DFT results

Q: What does PBEsol give for Mo3Co2NiSi3 (space group P3m1, #156)?
A: The V/N is 14 Å^3/atom.